Calculated properties

At the N12 level, NbPt3 (space group Pm-3m, #221) (lattice parameters set to NbCo3 values) (remark: without LO-TO splitting) shows a top optical phonon of 335 cm⁻¹. At the vdW-DF-C09 level, RbOsF6 (space group R-3m, #166) (remark: without LO-TO splitting) shows a top optical phonon of 664 cm⁻¹. At the DFT-PBEsol level, YGaO2S (space group P4mm) (remark: without LO-TO splitting) shows a top optical phonon of 556 cm⁻¹. According to PBEsol+U, SrTeO4 (space group R-3m) (remark: without LO-TO splitting) has a top optical phonon of 691 cm⁻¹.